PBE0-D3(BJ) on r2SCAN+rVV10 geometries gives one HCl molecule in amorphous-phase Si4O5N2 (at the migration bottleneck of one glass model, inside a ring with 6 Si, 1 N and 5 O members, centred 1.93 Å from the nearest atom before gas insertion, tightest contact 2.25 Å from guest H to host O) (remark: not checked against measurements; a learned potential made the glass; for the intact gas, which may also react with the glass) a permeation activation energy EP (maximum along the most favorable pathway through the glass, measured from the free gas) of 2.34 eV and an overall diffusion barrier along the optimal minimum-energy path (MEP) through the glass, referenced to the lowest-energy site of 2.81 eV.
r2SCAN+rVV10 predicts that one CH4 molecule in methylated silica glass (SiCOH) with three Si atoms for every two methyl groups (simulation cell Si27C18O45H54) (diffusion bottleneck in a single cell, its center 1.69 Å from the closest atom of the guest-free glass, closest contact d(H···H) = 2.03 Å) (remark: not checked against measurements; the glass is a bond-switching model) has a permeation activation energy EP (maximum along the most favorable pathway through the glass, measured from the free gas) of 0.61 eV, an overall diffusion barrier along the optimal minimum-energy path (MEP) through the glass, referenced to the lowest-energy site of 0.82 eV and a ZPE-corrected minus uncorrected permeation barrier of 0.08 eV.
r2SCAN+rVV10 predicts that one Ar atom in amorphous ZrO2 (at one cell's bottleneck, in a ring of 5 Zr and 5 O atoms, centred 1.74 Å from the nearest atom of the undisturbed glass, closest contact Ar to O 2.36 Å) (remark: not checked against measurements; a learned potential made the glass; bonds of the glass change; a lower path may be missing) has a permeation activation energy EP (maximum along the most favorable pathway through the glass, measured from the free gas) of 5.87 eV, an overall diffusion barrier along the optimal minimum-energy path (MEP) through the glass, referenced to the lowest-energy site of 4.63 eV and a ZPE-corrected minus uncorrected permeation barrier of 0.04 eV.
r2SCAN+rVV10 gives one HF molecule in methyl-terminated OSG (SiCOH) with Me/Si = 1.0 (Si22C22O33H66 cell) (diffusion bottleneck in a single cell, its center 1.59 Å from the closest atom of the guest-free glass, closest contact d(H···H) = 1.98 Å) (remark: not checked against measurements; the glass is a bond-switching model) a permeation activation energy EP (maximum along the most favorable pathway through the glass, measured from the free gas) of -0.04 eV, an overall diffusion barrier along the optimal minimum-energy path (MEP) through the glass, referenced to the lowest-energy site of 0.49 eV and a ZPE-corrected minus uncorrected permeation barrier of 0.03 eV.
rev-vdW-DF2 on r2SCAN+rVV10 geometries predicts that one Xe atom in amorphous SiOCN with 11% H (modelled as Si40O40N18C10H14) (at one cell's bottleneck, in a ring of 7 Si, 2 N and 5 O atoms, centred 1.79 Å from the nearest atom of the undisturbed glass, closest contact Xe to O 2.66 Å) (remark: not checked against measurements; the glass is a bond-switching model) has a permeation activation energy EP (maximum along the most favorable pathway through the glass, measured from the free gas) of 4.68 eV and an overall diffusion barrier along the optimal minimum-energy path (MEP) through the glass, referenced to the lowest-energy site of 5.13 eV.
rev-vdW-DF2 on r2SCAN+rVV10 geometries gives one Ar atom in a-SiO2 with OH:Si = 1:6 (Si36O75H6 cell) (at the bottleneck of one cell, in a ring of 11 Si and 11 O atoms, centered 1.51 Å from the nearest atom of the unperturbed glass, shortest contact Ar–H 2.49 Å) (remark: not checked against measurements; the glass is a bond-switching model) a permeation activation energy EP (maximum along the most favorable pathway through the glass, measured from the free gas) of 1.43 eV and an overall diffusion barrier along the optimal minimum-energy path (MEP) through the glass, referenced to the lowest-energy site of 1.62 eV.
rev-vdW-DF2 on r2SCAN+rVV10 geometries gives one triplet O2 molecule in low-density amorphous SiO2 network (remark: not checked against measurements; the glass is a bond-switching model; the search can miss sites where the gas takes an electron or reacts; in some cells the top is approximate, as no saddle converged, or what the saddle joins is unconfirmed) a 5-cell median of the bottleneck energy on the easiest permeation path through the glass, relative to the permeant in vacuum of -0.13 eV and a median diffusion activation energy ED (5 cells, maximum along the most favourable pathway through the glass, measured from the most stable site) of 0.12 eV.
rev-vdW-DF2 on r2SCAN+rVV10 geometries gives one H2O molecule in hydrogen-free a-SiOC containing 9 at.% carbon (Si42C10O64 cell) (at the migration bottleneck of one glass model, inside a ring with 7 Si, 2 C and 5 O members, centred 1.54 Å from the nearest atom before gas insertion, tightest contact 1.69 Å from guest H to host O) (remark: not checked against measurements; the glass is a bond-switching model; for the intact gas, which may also react with the glass) a permeation activation energy EP (maximum along the most favorable pathway through the glass, measured from the free gas) of 0.87 eV and an overall diffusion barrier along the optimal minimum-energy path (MEP) through the glass, referenced to the lowest-energy site of 1.38 eV.
r2SCAN on r2SCAN+rVV10 geometries gives one H2 molecule in amorphous-phase Al2O3 (passing through the bottleneck of one cell (ring of 6 Al and 6 O), centred 1.62 Å from the nearest atom of the undeformed glass, tightest contact H to Al at 1.91 Å) (remark: not checked against measurements; a learned potential made the glass) a permeation activation energy EP (maximum along the most favorable pathway through the glass, measured from the free gas) of 2.75 eV and an overall diffusion barrier along the optimal minimum-energy path (MEP) through the glass, referenced to the lowest-energy site of 2.62 eV.
r2SCAN on r2SCAN+rVV10 geometries gives one He atom in hydrogenated amorphous silicon carbonitride (SiCN:H) with 39% H (modelled as Si36N22C28H54) (at one cell's bottleneck, centred 1.96 Å from the nearest atom of the undisturbed glass, closest contact He to H 2.09 Å) (remark: not checked against measurements; the glass is a bond-switching model) a permeation activation energy EP (maximum along the most favorable pathway through the glass, measured from the free gas) of 0.13 eV and an overall diffusion barrier along the optimal minimum-energy path (MEP) through the glass, referenced to the lowest-energy site of 0.11 eV.
r2SCAN+rVV10 predicts that one H2O molecule in SiN:H (amorphous, H content 20 at.%, model Si44N62H26) (diffusion bottleneck in a single cell, its center 0.76 Å from the closest atom of the guest-free glass, closest contact d(H···H) = 1.76 Å) (remark: not checked against measurements; the glass is a bond-switching model; for the intact gas, which may also react with the glass; the gas reacts beyond the saddle) has a permeation activation energy EP (maximum along the most favorable pathway through the glass, measured from the free gas) of 2.64 eV, an overall diffusion barrier along the optimal minimum-energy path (MEP) through the glass, referenced to the lowest-energy site of 3.54 eV and a ZPE-corrected minus uncorrected permeation barrier of 0.13 eV.
PBE0-D3(BJ) on r2SCAN+rVV10 geometries predicts that one HCl molecule in phosphorus-doped oxide (PSG) with 1 P per 8 Si (Si32P4O74 cell) (at the migration bottleneck of one glass model, inside a ring with 9 Si, 1 P and 10 O members, centred 2.14 Å from the nearest atom before gas insertion, tightest contact 2.06 Å from guest H to host O) (remark: not checked against measurements; the glass is a bond-switching model; for the intact gas, which may also react with the glass; a lower path may be missing) has a permeation activation energy EP (maximum along the most favorable pathway through the glass, measured from the free gas) of 1.13 eV and an overall diffusion barrier along the optimal minimum-energy path (MEP) through the glass, referenced to the lowest-energy site of 1.59 eV.
r2SCAN on r2SCAN+rVV10 geometries gives one Xe atom in hydrogenated amorphous silicon carbonitride (a-SiCN:H, 21 at.% H, Si46N32C26H28 cell) (at the bottleneck window of one cell, a ring made up of 10 Si, 5 C and 5 N, centered 1.66 Å from the nearest atom of the guest-free glass, shortest contact r(Xe···H) = 2.37 Å) (remark: not checked against measurements; the glass is a bond-switching model; counted from a lower form of the glass) a permeation activation energy EP (maximum along the most favorable pathway through the glass, measured from the free gas) of 4.34 eV and an overall diffusion barrier along the optimal minimum-energy path (MEP) through the glass, referenced to the lowest-energy site of 4.29 eV.
PBE0-D3(BJ) on r2SCAN+rVV10 geometries gives one H2 molecule in borosilicate glass with an atomic ratio B:Si = 4:15 (modeled as Si30B8O72) (at the migration bottleneck of one glass model, inside a ring with 7 Si, 3 B and 10 O members, centred 2.49 Å from the nearest atom before gas insertion, tightest contact 2.40 Å from guest H to host O) (remark: not checked against measurements; the glass is a bond-switching model; one of the path's saddles is unconfirmed, so the barrier may be too low) a permeation activation energy EP (maximum along the most favorable pathway through the glass, measured from the free gas) of 0.08 eV and an overall diffusion barrier along the optimal minimum-energy path (MEP) through the glass, referenced to the lowest-energy site of 0.22 eV.
r2SCAN on r2SCAN+rVV10 geometries gives one H2O molecule in fluorinated silicate glass (SiOF) containing 7 at.% F (Si36F8O68 cell) (bottleneck of one cell, ring = 8 Si + 8 O, d(bottleneck center–nearest atom) = 2.32 Å in the unperturbed host, guest–host d_min = 1.85 Å for H···O) (remark: not checked against measurements; the glass is a bond-switching model) a permeation activation energy EP (maximum along the most favorable pathway through the glass, measured from the free gas) of 0.04 eV and an overall diffusion barrier along the optimal minimum-energy path (MEP) through the glass, referenced to the lowest-energy site of 0.38 eV.
rev-vdW-DF2 on r2SCAN+rVV10 geometries gives one Ne atom in amorphous Nb2O5 (at one cell's bottleneck, in a ring of 7 Nb and 7 O atoms, centred 1.17 Å from the nearest atom of the undisturbed glass, closest contact Ne to O 2.35 Å) (remark: not checked against measurements; a learned potential made the glass; bonds of the glass change; the top is approximate, as no saddle converged) a permeation activation energy EP (maximum along the most favorable pathway through the glass, measured from the free gas) of 0.95 eV and an overall diffusion barrier along the optimal minimum-energy path (MEP) through the glass, referenced to the lowest-energy site of 1.05 eV.
r2SCAN+rVV10 predicts that one He atom in amorphous SiC:H with a hydrogen content of 42 at.% (simulation cell Si40C44H60) (at the bottleneck of one cell, in a ring of 14 Si and 14 C atoms, centered 1.23 Å from the nearest atom of the unperturbed glass, shortest contact He–H 1.78 Å) (remark: not checked against measurements; the glass is a bond-switching model) has a permeation activation energy EP (maximum along the most favorable pathway through the glass, measured from the free gas) of 0.61 eV, an overall diffusion barrier along the optimal minimum-energy path (MEP) through the glass, referenced to the lowest-energy site of 0.62 eV and a ZPE-corrected minus uncorrected permeation barrier of 0.05 eV.
r2SCAN on r2SCAN+rVV10 geometries gives one NH3 molecule in borophosphosilicate glass with a 3:2:14 molar ratio of boron to phosphorus to silicon (model composition Si28B6P4O75) (one cell's bottleneck, 8 Si/3 B/1 P/12 O ring, center 2.08 Å from nearest pristine-glass atom, min. contact 1.91 Å (H–O)) (remark: not checked against measurements; the glass is a bond-switching model; a lower path may be missing) a permeation activation energy EP (maximum along the most favorable pathway through the glass, measured from the free gas) of 0.82 eV.
r2SCAN on r2SCAN+rVV10 geometries predicts that one CO2 molecule in hydrogenated amorphous carbon (a-C:H) with 36% H (modelled as C96H54) (at one cell's bottleneck, centred 1.74 Å from the nearest atom of the undisturbed glass, closest contact C to H 1.78 Å) (remark: not checked against measurements; the glass is a bond-switching model; for the intact gas, which may also react with the glass) has a permeation activation energy EP (maximum along the most favorable pathway through the glass, measured from the free gas) of 2.51 eV and an overall diffusion barrier along the optimal minimum-energy path (MEP) through the glass, referenced to the lowest-energy site of 2.61 eV.
PBE0-D3(BJ) on r2SCAN+rVV10 geometries gives one Xe atom in organosilicate glass (SiCOH) with one methyl group to three Si (modelled as Si30C10O55H30) (at one cell's bottleneck, centred 1.43 Å from the nearest atom of the undisturbed glass, closest contact Xe to H 2.93 Å) (remark: not checked against measurements; the glass is a bond-switching model; the top is approximate, as no saddle converged) a permeation activation energy EP (maximum along the most favorable pathway through the glass, measured from the free gas) of 0.16 eV and an overall diffusion barrier along the optimal minimum-energy path (MEP) through the glass, referenced to the lowest-energy site of 0.45 eV.
r2SCAN on r2SCAN+rVV10 geometries gives one H2 molecule in amorphous-phase Al2SiO5 (remark: not checked against measurements; a learned potential made the glass) a 5-cell median of the bottleneck energy on the easiest permeation path through the glass, relative to the permeant in vacuum of 1.38 eV.
r2SCAN+rVV10 gives one H2O molecule in amorphous InGaZnO4 (at one cell's bottleneck, centred 1.65 Å from the nearest atom of the undisturbed glass, closest contact H to O 1.35 Å) (remark: not checked against measurements; a learned potential made the glass; bonds of the glass change; for the intact gas, which may also react with the glass; the gas reacts beyond the saddle) a permeation activation energy EP (maximum along the most favorable pathway through the glass, measured from the free gas) of 2.53 eV, an overall diffusion barrier along the optimal minimum-energy path (MEP) through the glass, referenced to the lowest-energy site of 2.99 eV and a ZPE-corrected minus uncorrected permeation barrier of 0.09 eV.
PBE0-D3(BJ) on r2SCAN+rVV10 geometries predicts that one Ar atom in amorphous SiBCN with 8% H (modelled as Si28B24N54C8H10) (at one cell's bottleneck, in a ring of 3 Si, 4 B, 1 C and 6 N atoms, centred 1.37 Å from the nearest atom of the undisturbed glass, closest contact Ar to H 2.17 Å) (remark: not checked against measurements; the glass is a bond-switching model) has a permeation activation energy EP (maximum along the most favorable pathway through the glass, measured from the free gas) of 2.32 eV and an overall diffusion barrier along the optimal minimum-energy path (MEP) through the glass, referenced to the lowest-energy site of 2.63 eV.
r2SCAN on r2SCAN+rVV10 geometries gives one Ne atom in hydrogenated a-Si containing 10 atomic percent hydrogen (represented by H12Si108) (bottleneck of one supercell, 11-atom Si ring, centered 1.47 Å from the nearest atom of the pristine host, shortest guest–host distance 2.11 Å for Ne···H) (remark: not checked against measurements; a learned potential made the glass; the top is approximate, as no saddle converged) a permeation activation energy EP (maximum along the most favorable pathway through the glass, measured from the free gas) of 1.48 eV and an overall diffusion barrier along the optimal minimum-energy path (MEP) through the glass, referenced to the lowest-energy site of 1.29 eV.
rev-vdW-DF2 on r2SCAN+rVV10 geometries predicts that one He atom in amorphous sp²-bonded BN (at one cell's bottleneck, in a ring of 7 B and 7 N atoms, centred 2.01 Å from the nearest atom of the undisturbed glass, closest contact He to N 2.16 Å) (remark: not checked against measurements; the glass is a bond-switching model) has a permeation activation energy EP (maximum along the most favorable pathway through the glass, measured from the free gas) of 1.08 eV and an overall diffusion barrier along the optimal minimum-energy path (MEP) through the glass, referenced to the lowest-energy site of 1.15 eV.
r2SCAN on r2SCAN+rVV10 geometries predicts that one triplet O2 molecule in amorphous-phase Si2N2O (at the bottleneck of one cell, ring of 5 Si, 4 N and 1 O atoms, centered 1.9 Å from the nearest atom of the unperturbed glass, shortest contact O–O 2.20 Å) (remark: not checked against measurements; a learned potential made the glass; the search can miss sites where the gas takes an electron or reacts; for the intact gas, which may also react with the glass; the gas is partly an ion, which semilocal DFT favours) has a permeation activation energy EP (maximum along the most favorable pathway through the glass, measured from the free gas) of 3.95 eV and an overall diffusion barrier along the optimal minimum-energy path (MEP) through the glass, referenced to the lowest-energy site of 3.66 eV.